Computed values

At the r2SCAN level, Bi substituting for Ti in AgCrTiS4 (I212121) (1 in 4) shows a lattice constant a of 7.418 Å, a lattice constant b of 7.290 Å, a lattice constant c of 10.27 Å, a mean distance from the doped site to its 6 nearest neighbours of 2.720 Å and a change in volume per atom of 2.846 %. At the r2SCAN+rVV10 level, Al₃NiCu (Cmcm, No. 63) shows a density of states within about 0.4 eV of the Fermi level of 0.366 states/eV per atom. According to rVV10, TaZr₂S₆ (C2/m, No. 12) has a lowest optical phonon at the zone centre (negative if imaginary) of 66.57 cm⁻¹. At the PBEsol level, Ga₂Co₃ (P4/mmm, No. 123) shows an elastic constant C13 of 183.7 GPa, an elastic constant C33 of 236.4 GPa, an elastic constant C44 of 134.9 GPa, a largest spin moment on one atom of 1.816 μB, a Poisson's ratio (Hill average) of 0.328 and a longitudinal speed of sound in a polycrystal of 5.749 km/s.